Computed values

Au2Ga2Sn (space group P63/mmc)
functional: DFT-r2SCAN
average volume per atom: 20.4 A^3/atom

TiCoSi (space group Pnma)
functional: DFT-r2SCAN
average volume per atom: 12.9 A^3/atom

Co15AgB16 (space group Cm)
functional: DFT-r2SCAN
average volume per atom: 7.8 A^3/atom

PbCd6O8 (space group Fm-3m)
functional: DFT-r2SCAN
average volume per atom: 13.9 A^3/atom

CaCo4O8 (space group C2/m)
functional: r2SCANh
average volume per atom: 11.3 A^3/atom

ZrMoSi (space group Pnma)
functional: DFT (LDA)
average volume per atom: 16.2 A^3/atom

Lu2CH2 (space group P-3m1)
functional: DFT-r2SCAN
average volume per atom: 12.5 A^3/atom

SrV2O5 (space group Pmmn)
functional: r2SCAN+U
average volume per atom: 13.3 A^3/atom

NpRuGa2 (space group Cmcm)
functional: DFT-r2SCAN
average volume per atom: 18.2 A^3/atom

Ti4SiN2 (space group P63/mmc)
functional: DFT-r2SCAN
average volume per atom: 12.3 A^3/atom

VCr2Si6 (space group C222)
functional: DFT-r2SCAN
average volume per atom: 11.9 A^3/atom

La2MgSb2 (space group I4/mmm)
functional: DFT-r2SCAN
average volume per atom: 31.3 A^3/atom